Simulation summary

[SevenNet-0+D3(BJ) (machine-learned potential)] MgSn₂ZnO₄ (space group P4mm, no. 99): V/N = 14.0 Å3/atom
[DFT-PBE] Ti₄Co₅Ni (space group P4/mmm, no. 123), +2.4% uniaxial strain along [100], other dimensions held (remark: doubtful: the run may have ended in a false, metastable or unconverged electronic or spin state): total magnetic moment per atom = 0.16 μB/atom
[r2SCAN+rVV10] Sr₃CaNb₂O₉ (space group P-3m1, no. 164): V/N = 14.0 Å3/atom
[DFT-PBE] CaPbRu₂O₆ (space group I-42m, no. 121), on the lattice of SrPbRu2O6: total magnetic moment per atom = 0.35 μB/atom